- AlN, Sc-on-Al substitution neighboring a Si-on-Al substitution, charge 0, spin 1/2, about C1 symmetry, nucleus: Sc with 4 N at 2.05 to 2.13 Å, part of the defect and with the most spin: HSE (remark: not checked against measurements) eQV_zz/h at the ⁴⁵Sc nucleus -20.9 MHz, asymmetry parameter η 0.79
- thermal ALD of rhodium on (211)-oriented rhodium by sequential exposure to (C5H5)Rh(cod) and O3, doses: 10 Pa for 2 s then 100 Pa for 10 s, with 5 s purges, cod: 1,5-cyclooctadiene: a mean-field microkinetic model on RPBE//rev-vdW-DF2 (worse than guessing on published processes) (remark: this model missed its lab check; depends on steps whose barriers are unknown; every site acts as a step edge in the model; the precursor already loosens a ligand as it lands; the model has no sink for the precursor's carbon, so any that stays limits growth; crowding rests on a rough rule; saturation is unsure, as dense layers rebuild the surface; no growth of Rh, with solid RhO2 favoured; that may be false, as this functional puts deposition too far uphill; not yet steady) net Rh gain per ALD cycle at a substrate temperature of 300 °C 0.00 atoms/nm²
- exchange reaction Ga(C2H5)2(CH3)(g) + Al(CH3)3(g) → Ga(C2H5)(CH3)2(g) + Al(C2H5)(CH3)2(g): ωB97M-V//ωB97X-D3(BJ) (remark: not checked against measurements) H(products) − H(reactants) at 298 K 2.7 kJ/mol, Gibbs free energy change for the reaction at 100 °C and 1 bar -3.9 kJ/mol, Gibbs free energy change for the reaction at 200 °C and 1 bar -5.7 kJ/mol, Gibbs free energy change for the reaction at 300 °C and 1 bar -7.5 kJ/mol, Gibbs free energy change for the reaction at 400 °C and 1 bar -9.4 kJ/mol
- aqueous oxidation of the Si-Sb bond of Si(OH)3-SbH2 (a cluster model of antimony-doped silicon) by peracetic acid, 3 further explicit waters, etchant at 1 mol/L, an alternative to the lowest path found, multistep oxidation: ωB97M-V/C-PCM//B3LYP-D4 (remark: this method missed its lab check) Gibbs energy of activation at 25 °C taken as the largest increase from the reactants or any preceding minimum 94.5 kJ/mol
- bare TiN(100) surface, ordered monolayer of the thiol C6HF5S (R-SH → RS* + ½ H2, R = pentafluorophenyl), 3.74 molecules per nm², 2 per cell: r2SCAN+rVV10 on rev-vdW-DF2 geometries (remark: not checked against measurements) reaction energy per molecule relative to the uncoated surface and gas-phase molecules (negative = favorable) -1.92 eV, substrate workfunction (WF) before SAM deposition 2.80 eV
- reaction Ir(MeCp)(cod)* → Ir(MeCp)* + cod* on Ir(111) precovered with 1.2 (MeCp) per nm², 1.61 nm² cell, cod: 1,5-cyclooctadiene: harmonic transition-state theory on RPBE//rev-vdW-DF2 (remark: a lower path, on which other bonds change too, may exist; DFT didn't follow the whole path; may be too fast, as any rise to the separated fragments isn't counted; the reactant is unbound in this method, so this means little) decadic logarithm of the forward rate coefficient in s⁻¹ at 200 °C -16.5, decadic logarithm of the forward rate coefficient in s⁻¹ at 300 °C -11.3, decadic logarithm of the forward rate coefficient in s⁻¹ at 400 °C -7.6
- bilayer of GaSe-type GaInTe2 (Te-Ga-In-Te from the bottom) on GaSe-type GaInTe2 (Te-In-Ga-Te from the bottom) sliding from AbbA BaaB to AbbA CbbC stacking, sites lettered from the bottom, anions in capitals: r2SCAN+rVV10 (remark: not checked against measurements; the shear stress is rough) peak interlayer shear stress (out of AbbA CbbC stacking) 332 MPa
- amorphous Ga-Zn oxide (Ga:Zn = 1:5), O atom (neighbours Ga at 1.80 Å (which has 3 O), Zn at 2.06 Å (4 O), Zn at 2.11 Å (4 O), Zn at 2.16 Å (4 O); 2.41 Å from the defect) at an O vacancy (charge +2; the missing O was bonded to 2 Ga and 1 Zn; nearest metals Ga at 1.9 Å, Zn at 2.2 Å, Zn at 3.3 Å, Zn at 3.5 Å and Zn at 3.5 Å): LAK on r2SCAN geometries (remark: such values missed their lab check; a learned potential made the glass; includes a lasting rearrangement of the glass) ¹⁷O quadrupole coupling C_Q (eQV_zz/h) 4.65 MHz, electric field gradient asymmetry parameter 0.55
- CoAl [Pm-3m], He at a vacancy trap on the Co sublattice, He next to 8 Al and 6 Co: RPBE on rescaled r2SCAN geometries (remark: not checked against measurements; run without spin, though r2SCAN would give the crystal moments) binding energy of interstitial helium to the vacancy excluding ZPE (positive for attraction) 3.58 eV, zero-point-corrected vacancy binding energy E_bind of interstitial He (ZPE from r2SCAN, positive when binding is favorable) 3.58 eV
- α-Al2O3, N-on-O substitution neighboring the O vacancy, net spin 0 μB at charge +3 and 1 μB at charge +2, in a metastable form at charge +2: HISS (remark: it has rearranged away from the named sites; a lower electronic state was found; one vibration describes it poorly; such barriers missed their lab check, and real ones can be far lower) Eb,p (classical, CC diagram, q = +2 before capture) 0.69 eV, Marcus hole-capture barrier, q = +2 0.31 eV
- NbAs [I41md], free-standing (001) nanofilm (thickness 2.95 nm), 20 atomic layers, unlike faces with the top one Nb-terminated, with 8.3 F atoms/nm² adsorbed in an ordered layer on the top face: RPBE on rescaled r2SCAN geometries (remark: this method missed its lab check on elements' work functions) work function Φ averaged over both faces 5.27 eV
- RuAl [Pm-3m], vacancy-mediated migration of La, on Al's site, paired with a vacancy of Al: PBEsol on r2SCAN geometries (remark: not checked against measurements; a structure wasn't relaxed in its final electronic state; the vacancy wasn't relaxed in its final electronic state; in the lowest pair an atom of Ru has filled the Al vacancy and left its own site empty) Eb(solute–vacancy), with Eb > 0 for attraction 0.91 eV